Relaxed structures from a DFT study of Si on P's site at the Ga core of the 30° Shockley partial in GaP (F-43m)

They can include metastable forms and reference structures, such as a clean host or a free molecule. Learned potentials proposed many of the starting structures, and made any amorphous part.

The defect in the dipole's cell (Ga288P287Si, charge -1), relaxed in r2SCAN:
576
Lattice="20.6184 -18.908 0.9328 19.5518 18.908 -0.8187 0 0 15.4207" pbc="T T T"
P 12.015 9.045 -0.344
Ga 27.621 9.829 -0.274
P 16.534 5.896 -0.174
Ga 25.443 6.669 -0.193
P 18.739 9.034 -0.155
P 25.411 9.028 -0.199
Ga 14.261 9.827 -0.223
P 14.284 12.187 -0.199
P 21.071 2.741 -0.065
Ga 16.599 3.54 -0.109
Ga 23.29 3.527 -0.088
P 23.224 5.887 -0.142
Ga 18.766 6.676 -0.142
Ga 20.967 9.816 -0.149
P 20.967 12.176 -0.117
Ga 16.522 12.978 -0.127
Ga 23.187 12.959 -0.143
P 23.211 15.319 -0.072
Ga 21.18 0.383 0.047
P 16.585 15.337 -0.044
Ga 18.824 16.136 -0.018
P 12.471 -0.441 0.141
Ga 14.626 0.398 0.053
Ga 25.83 -2.747 0.231
Ga 12.492 -2.807 0.278
P 28.157 -6.685 0.388
P 30.416 -3.482 0.381
Ga 10.315 -6.059 0.452
Ga 30.394 -5.846 0.478
P 10.345 -3.743 0.457
P 8.068 -6.737 0.572
Ga 5.861 -2.789 0.689
Ga 32.686 -2.69 0.804
P 5.908 -0.411 0.824
Ga 3.758 0.424 0.929
P 39.64 -0.404 1.059
Ga 37.424 0.388 1.118
Si 32.832 -0.355 1.198
P 4.058 2.773 1.155
Ga 6.326 3.544 1.219
P 6.383 5.905 1.319
Ga 33.17 3.585 1.443
P 33.199 5.946 1.479
Ga 8.638 6.664 1.5
P 9.215 -0.601 1.616
P 10.986 2.698 1.625
P 30.943 2.899 1.629
Ga 28.762 6.728 1.614
P 28.742 9.076 1.633
Ga 10.894 9.865 1.559
Ga 13.214 3.533 1.733
P 13.162 5.893 1.659
P 26.561 5.899 1.726
Ga 15.402 6.679 1.739
P 15.386 9.038 1.718
Ga 24.301 9.81 1.737
P 17.724 2.746 1.842
P 24.408 2.745 1.843
Ga 26.622 3.534 1.782
P 19.885 5.888 1.794
Ga 22.11 6.67 1.785
P 22.08 9.029 1.774
Ga 17.621 9.824 1.77
P 17.635 12.184 1.802
P 24.294 12.169 1.766
Ga 19.864 12.971 1.821
P 28.852 -0.387 1.906
Ga 24.537 0.385 1.941
Ga 19.95 3.53 1.852
P 19.916 15.332 1.901
Ga 22.141 16.131 1.884
P 15.649 -0.399 2.034
P 22.321 -0.404 1.975
Ga 11.305 0.375 1.995
Ga 17.861 0.392 1.992
P 18.007 -16.144 2.121
Ga 20.225 -15.348 2.09
P 20.232 -3.544 2.107
Ga 15.777 -2.758 2.134
Ga 22.457 -2.761 2.11
P 20.295 -12.984 2.165
Ga 15.859 -12.185 2.223
Ga 22.523 -12.199 2.176
P 15.866 -9.825 2.246
P 22.548 -9.836 2.203
Ga 24.783 -9.053 2.246
Ga 18.086 -9.044 2.204
P 18.065 -6.685 2.188
P 24.775 -6.691 2.22
Ga 20.289 -5.902 2.172
P 13.571 -3.56 2.223
P 26.972 -3.537 2.199
Ga 29.21 -2.703 2.225
Ga 30.925 0.615 2.201
Ga 13.611 -5.921 2.264
Ga 27.012 -5.896 2.288
Ga 9.189 -2.889 2.309
P 29.278 -9.866 2.392
Ga 11.418 -9.076 2.372
P 11.403 -6.724 2.4
P 31.534 -6.669 2.441
Ga 6.956 -5.96 2.512
P 6.974 -3.608 2.562
Ga 7.215 0.392 2.631
Ga 33.792 -5.91 2.66
P 33.837 -3.565 2.723
Ga 36.091 -2.769 2.827
P 2.734 -0.408 2.861
Ga 0.532 0.401 2.916
P 36.35 -0.414 3.044
Ga 34.132 0.346 3.083
P 7.499 2.711 3.134
P 34.257 2.752 3.335
Ga 32.098 6.72 3.424
Ga 9.778 3.447 3.478
P 9.774 5.836 3.459
P 29.855 6.031 3.549
P 12.016 9.042 3.513
Ga 29.889 3.705 3.56
Ga 12.013 6.666 3.562
Ga 14.261 9.824 3.637
Ga 27.632 9.834 3.578
P 14.35 2.743 3.703
P 27.728 2.757 3.705
Ga 16.59 3.529 3.75
P 16.529 5.888 3.682
P 23.231 5.889 3.711
Ga 18.763 6.672 3.714
Ga 25.45 6.679 3.658
P 18.741 9.033 3.699
P 25.417 9.039 3.655
Ga 20.97 9.818 3.705
P 14.283 12.184 3.665
P 20.98 12.181 3.736
Ga 16.52 12.974 3.735
Ga 23.203 12.969 3.71
Ga 27.788 0.37 3.844
P 21.076 2.744 3.788
Ga 23.293 3.529 3.764
P 16.575 15.333 3.82
P 23.257 15.335 3.779
Ga 18.811 16.131 3.843
P 19.002 -0.402 3.911
P 25.589 -0.406 3.916
Ga 14.474 0.393 3.932
Ga 21.21 0.386 3.893
P 21.332 -16.138 4.011
Ga 23.568 -15.341 4.022
Ga 19.114 -2.759 4.026
P 12.23 -0.416 4.04
Ga 16.897 -15.348 4.067
P 16.963 -12.98 4.134
P 23.64 -12.98 4.106
Ga 19.181 -12.195 4.1
P 19.198 -9.831 4.129
Ga 21.425 -9.048 4.127
P 21.408 -6.688 4.109
Ga 16.952 -5.906 4.117
Ga 23.64 -5.908 4.132
P 23.585 -3.55 4.061
P 16.9 -3.547 4.057
Ga 12.439 -2.771 4.138
Ga 25.817 -2.756 4.092
Ga 25.882 -12.198 4.169
P 25.915 -9.832 4.187
Ga 14.757 -9.051 4.185
P 14.737 -6.695 4.176
P 28.173 -6.665 4.241
P 30.444 -3.437 4.231
P 12.545 -9.842 4.268
Ga 28.16 -9.041 4.291
Ga 10.259 -5.901 4.316
Ga 30.416 -5.822 4.327
P 10.221 -3.509 4.327
P 8.06 -6.718 4.427
Ga 5.934 -2.789 4.537
Ga 32.743 -2.714 4.65
P 6.19 -0.421 4.633
Ga 3.942 0.397 4.75
Ga 31 0.631 4.685
P 39.593 -0.409 4.938
Ga 37.389 0.393 5
P 4.09 2.76 5
P 33.06 -0.398 5.066
Ga 6.346 3.534 5.059
P 6.395 5.9 5.162
Ga 33.191 3.61 5.271
P 33.206 5.96 5.336
Ga 8.643 6.666 5.347
P 30.992 2.873 5.431
Ga 10.896 9.868 5.411
P 10.943 2.674 5.505
P 13.151 5.875 5.518
Ga 28.753 6.742 5.497
P 28.739 9.087 5.499
Ga 13.194 3.508 5.598
Ga 26.609 3.541 5.617
P 19.887 5.887 5.647
P 26.555 5.905 5.583
Ga 15.395 6.666 5.596
Ga 22.112 6.668 5.638
P 15.386 9.027 5.573
P 22.079 9.027 5.629
Ga 17.622 9.816 5.624
Ga 24.3 9.806 5.593
P 24.289 12.163 5.627
P 29.065 -0.335 5.738
P 17.73 2.746 5.693
P 24.398 2.746 5.701
Ga 19.954 3.529 5.705
P 17.641 12.177 5.655
Ga 19.87 12.968 5.672
P 19.926 15.33 5.746
Ga 22.151 16.135 5.724
P 15.671 -0.404 5.831
P 22.293 -0.407 5.849
Ga 17.876 0.391 5.813
Ga 24.495 0.385 5.826
Ga 20.221 -15.344 5.948
P 18 -16.142 5.979
P 20.292 -12.981 6.021
Ga 22.52 -12.19 6.032
P 18.063 -6.684 6.049
Ga 20.287 -5.904 6.031
P 13.574 -3.565 6.044
P 20.228 -3.545 5.969
P 26.996 -3.517 6.049
Ga 15.779 -2.762 5.973
Ga 22.452 -2.763 5.97
Ga 11.175 0.366 6.045
Ga 15.867 -12.18 6.076
P 15.868 -9.822 6.106
P 22.549 -9.828 6.058
Ga 18.087 -9.044 6.062
Ga 24.786 -9.044 6.102
P 24.784 -6.681 6.074
Ga 13.615 -5.924 6.104
Ga 27.025 -5.882 6.141
Ga 29.237 -2.67 6.08
P 29.282 -9.862 6.243
Ga 11.418 -9.078 6.195
P 11.406 -6.728 6.191
P 31.532 -6.661 6.296
Ga 6.95 -5.971 6.38
Ga 9.156 -2.886 6.377
Ga 33.785 -5.902 6.513
P 6.949 -3.623 6.457
P 33.827 -3.541 6.603
Ga 36.087 -2.761 6.69
P 2.775 -0.402 6.652
Ga 0.57 0.402 6.725
Ga 7.084 0.411 6.685
P 36.267 -0.398 6.921
Ga 34.043 0.416 7.032
P 7.462 2.74 7.011
P 9.157 -0.594 7.063
P 34.236 2.785 7.191
Ga 9.756 3.468 7.347
P 9.766 5.85 7.317
Ga 32.088 6.727 7.279
Ga 29.9 3.591 7.383
P 29.871 5.954 7.39
Ga 12.01 6.671 7.416
P 12.016 9.047 7.365
Ga 27.62 9.831 7.439
P 27.712 2.772 7.547
P 16.536 5.893 7.537
Ga 25.442 6.67 7.518
P 25.41 9.029 7.512
Ga 14.262 9.826 7.486
P 14.288 12.189 7.509
Ga 27.88 0.416 7.625
P 14.374 2.742 7.556
P 21.07 2.742 7.647
Ga 16.6 3.538 7.601
Ga 23.289 3.528 7.623
P 23.223 5.887 7.569
Ga 18.767 6.674 7.568
P 18.741 9.032 7.555
Ga 20.968 9.815 7.561
P 20.97 12.174 7.594
Ga 16.529 12.973 7.583
Ga 23.189 12.958 7.567
P 23.213 15.318 7.639
P 25.662 -0.393 7.736
P 16.593 15.333 7.665
Ga 18.833 16.133 7.692
P 18.962 -0.4 7.776
Ga 14.627 0.397 7.764
Ga 21.177 0.383 7.761
P 21.344 -16.138 7.856
Ga 16.902 -15.35 7.926
Ga 23.579 -15.342 7.866
P 16.882 -3.543 7.915
P 23.596 -3.543 7.913
Ga 19.1 -2.757 7.883
Ga 25.83 -2.746 7.94
P 12.472 -0.441 7.851
P 16.96 -12.983 7.991
P 23.644 -12.981 7.952
Ga 19.181 -12.196 7.958
Ga 25.888 -12.207 8.018
P 19.201 -9.833 7.984
P 25.917 -9.838 8.04
Ga 14.746 -9.049 8.041
Ga 21.427 -9.048 7.983
P 14.721 -6.689 8.034
P 21.415 -6.687 7.964
Ga 16.94 -5.903 7.974
Ga 23.647 -5.903 7.986
Ga 12.492 -2.807 7.989
P 12.524 -9.822 8.125
Ga 28.16 -9.046 8.146
P 28.169 -6.669 8.097
P 30.426 -3.447 8.095
Ga 10.314 -6.058 8.162
Ga 30.411 -5.83 8.188
P 10.345 -3.743 8.167
P 8.068 -6.735 8.284
Ga 5.863 -2.789 8.399
Ga 32.699 -2.698 8.527
P 5.912 -0.411 8.534
Ga 3.764 0.425 8.64
P 39.649 -0.407 8.767
Ga 37.441 0.392 8.821
P 32.865 -0.353 8.925
P 4.061 2.774 8.866
Ga 6.329 3.545 8.929
P 6.385 5.906 9.029
Ga 33.168 3.6 9.15
P 33.198 5.953 9.187
Ga 8.639 6.666 9.21
P 9.216 -0.601 9.327
P 10.986 2.698 9.335
P 30.954 2.887 9.323
Ga 28.76 6.727 9.326
P 28.742 9.076 9.345
Ga 10.896 9.864 9.268
Ga 13.214 3.532 9.443
P 13.162 5.892 9.368
P 26.56 5.9 9.437
Ga 15.403 6.676 9.448
P 15.388 9.035 9.425
Ga 24.301 9.811 9.449
Ga 26.621 3.535 9.492
P 19.885 5.888 9.505
Ga 22.11 6.67 9.497
P 22.08 9.029 9.486
Ga 17.623 9.822 9.48
P 17.637 12.182 9.513
P 24.294 12.169 9.477
Ga 19.867 12.97 9.532
P 28.887 -0.393 9.6
P 17.724 2.746 9.553
P 24.408 2.746 9.554
Ga 19.949 3.53 9.563
P 19.918 15.331 9.612
Ga 22.143 16.13 9.595
P 15.648 -0.399 9.745
P 22.322 -0.404 9.687
Ga 11.306 0.375 9.705
Ga 17.859 0.391 9.704
Ga 24.538 0.386 9.654
P 18.013 -16.145 9.83
Ga 20.233 -15.347 9.799
P 20.232 -3.544 9.818
Ga 15.776 -2.758 9.844
Ga 22.457 -2.761 9.82
P 20.295 -12.984 9.875
Ga 15.862 -12.185 9.932
Ga 22.525 -12.198 9.885
P 22.549 -9.835 9.913
Ga 18.086 -9.045 9.914
P 18.065 -6.685 9.898
P 24.778 -6.689 9.93
Ga 20.289 -5.903 9.882
P 13.571 -3.56 9.933
P 26.974 -3.535 9.909
P 15.866 -9.826 9.956
Ga 24.785 -9.051 9.956
Ga 13.61 -5.921 9.974
Ga 27.016 -5.895 9.999
Ga 9.19 -2.889 10.019
Ga 29.212 -2.711 9.952
Ga 30.943 0.626 9.957
P 29.28 -9.863 10.102
Ga 11.417 -9.073 10.082
P 11.402 -6.722 10.11
P 31.535 -6.666 10.151
Ga 6.955 -5.959 10.224
P 6.974 -3.607 10.274
Ga 7.216 0.392 10.342
Ga 33.789 -5.909 10.359
P 33.84 -3.55 10.437
Ga 36.105 -2.775 10.534
P 2.738 -0.408 10.57
Ga 0.539 0.402 10.625
P 36.346 -0.417 10.731
Ga 34.147 0.355 10.812
P 7.5 2.711 10.845
P 34.251 2.752 11.033
Ga 32.096 6.723 11.135
Ga 9.778 3.447 11.188
P 9.774 5.835 11.169
P 12.015 9.041 11.221
Ga 29.895 3.689 11.269
P 29.859 6.017 11.253
Ga 12.013 6.665 11.271
Ga 14.26 9.824 11.339
Ga 27.632 9.835 11.289
P 14.35 2.743 11.414
P 27.731 2.753 11.414
P 16.528 5.888 11.393
P 23.23 5.89 11.422
Ga 18.762 6.673 11.425
Ga 25.449 6.679 11.37
P 18.741 9.033 11.41
P 25.417 9.039 11.366
Ga 20.969 9.819 11.417
P 14.281 12.185 11.363
P 20.979 12.181 11.448
Ga 16.519 12.974 11.443
Ga 23.203 12.969 11.422
P 21.075 2.744 11.499
Ga 16.589 3.53 11.46
Ga 23.292 3.529 11.476
P 16.572 15.334 11.534
P 23.256 15.335 11.491
P 19.001 -0.402 11.622
P 25.609 -0.406 11.62
Ga 14.473 0.393 11.643
Ga 21.209 0.386 11.604
Ga 27.813 0.367 11.551
Ga 18.809 16.131 11.552
P 21.335 -16.138 11.721
Ga 23.57 -15.34 11.732
Ga 19.114 -2.759 11.737
Ga 16.904 -15.353 11.776
P 16.961 -12.985 11.844
P 23.641 -12.98 11.816
Ga 19.181 -12.197 11.811
P 19.197 -9.833 11.838
Ga 21.424 -9.049 11.837
P 21.409 -6.689 11.818
Ga 16.952 -5.906 11.827
Ga 23.641 -5.908 11.842
P 16.9 -3.548 11.767
P 23.586 -3.549 11.77
Ga 12.439 -2.771 11.848
Ga 25.819 -2.757 11.804
P 12.23 -0.416 11.751
Ga 25.882 -12.198 11.879
P 25.915 -9.832 11.897
Ga 14.757 -9.051 11.895
P 14.736 -6.695 11.886
P 30.445 -3.445 11.948
P 12.544 -9.841 11.977
Ga 28.16 -9.043 12.003
P 28.172 -6.667 11.952
Ga 10.259 -5.901 12.027
Ga 30.417 -5.83 12.044
P 10.221 -3.509 12.038
P 8.06 -6.718 12.138
Ga 5.934 -2.788 12.249
P 6.189 -0.421 12.344
Ga 32.744 -2.73 12.377
Ga 31.03 0.614 12.439
Ga 3.94 0.397 12.461
P 39.588 -0.409 12.636
Ga 37.385 0.394 12.712
P 4.089 2.76 12.711
P 33.092 -0.414 12.754
Ga 6.345 3.532 12.77
P 6.393 5.898 12.873
Ga 33.194 3.611 12.989
P 33.206 5.962 13.041
P 30.997 2.864 13.146
Ga 8.642 6.663 13.058
Ga 10.893 9.862 13.121
P 10.943 2.674 13.216
P 13.15 5.876 13.229
Ga 28.756 6.736 13.203
P 28.74 9.082 13.206
Ga 13.193 3.509 13.309
Ga 26.612 3.539 13.329
P 26.556 5.903 13.291
Ga 15.394 6.669 13.305
Ga 22.111 6.668 13.349
P 15.383 9.031 13.28
P 22.078 9.027 13.34
Ga 17.619 9.819 13.334
Ga 24.299 9.806 13.304
P 24.288 12.163 13.338
P 17.729 2.747 13.404
P 24.4 2.745 13.409
Ga 19.954 3.53 13.415
P 19.886 5.888 13.358
P 17.637 12.179 13.366
Ga 19.866 12.971 13.383
Ga 22.147 16.136 13.435
P 15.67 -0.404 13.541
P 29.078 -0.348 13.45
Ga 17.875 0.391 13.524
Ga 24.503 0.385 13.531
P 19.922 15.332 13.458
P 22.298 -0.407 13.555
P 18 -16.141 13.69
Ga 20.221 -15.344 13.657
P 20.291 -12.98 13.731
Ga 22.52 -12.191 13.742
Ga 20.287 -5.904 13.741
P 20.229 -3.545 13.679
Ga 15.779 -2.762 13.683
Ga 22.453 -2.763 13.68
Ga 15.867 -12.18 13.788
P 15.868 -9.822 13.815
P 22.548 -9.829 13.768
Ga 18.087 -9.043 13.772
Ga 24.785 -9.046 13.813
P 18.064 -6.684 13.758
P 24.782 -6.683 13.784
Ga 13.615 -5.925 13.814
P 13.574 -3.566 13.755
P 26.994 -3.52 13.76
Ga 29.241 -2.69 13.807
Ga 11.175 0.366 13.755
Ga 11.418 -9.079 13.906
P 11.406 -6.729 13.902
Ga 27.023 -5.886 13.853
P 29.279 -9.867 13.954
P 31.529 -6.672 14.009
Ga 6.949 -5.971 14.09
Ga 9.156 -2.886 14.088
Ga 33.785 -5.914 14.217
P 6.949 -3.623 14.167
P 33.822 -3.571 14.316
Ga 36.071 -2.756 14.403
P 2.766 -0.401 14.361
Ga 0.558 0.401 14.435
Ga 7.083 0.41 14.396
P 36.269 -0.393 14.619
P 7.461 2.739 14.722
P 9.156 -0.594 14.774
Ga 34.045 0.425 14.76
P 34.252 2.801 14.892
P 9.765 5.849 15.027
Ga 32.091 6.723 14.993
Ga 9.755 3.467 15.057
Ga 29.903 3.591 15.107
P 29.873 5.953 15.097
Ga 12.009 6.67 15.127
Ga 27.883 0.414 15.341
P 14.373 2.743 15.267
P 27.714 2.771 15.257
P 25.663 -0.394 15.441
P 18.963 -0.4 15.485
P 21.339 -16.14 15.567
Ga 16.904 -15.335 15.637
Ga 23.574 -15.345 15.576
P 16.883 -3.543 15.625
P 23.596 -3.542 15.623
Ga 19.101 -2.757 15.593
P 16.967 -12.971 15.703
P 23.641 -12.985 15.663
Ga 19.184 -12.19 15.669
Ga 25.884 -12.212 15.728
P 19.203 -9.828 15.695
Ga 21.429 -9.045 15.694
P 14.722 -6.689 15.744
P 21.415 -6.685 15.674
Ga 16.941 -5.903 15.684
Ga 23.647 -5.902 15.697
P 12.526 -9.824 15.834
P 25.911 -9.845 15.75
Ga 14.746 -9.049 15.752
Ga 28.152 -9.056 15.857
